Calculated properties

| crystal | symmetry | system | theory | result |
|---|---|---|---|---|
| NbTaSb2O10 | Pm | +1.5% biaxial strain parallel to (100) | PBEsol | directionally averaged hole effective mass (harmonic mean) 2.085 m_e; direction-averaged in-plane stress σ_ip (positive for tension) 6.058 GPa |
| SnCd2GeO6 | R3 | lattice fixed to that of Zn2SnGeO6 | HSE06@PBE | calculated E_g (direct) 4.013 eV |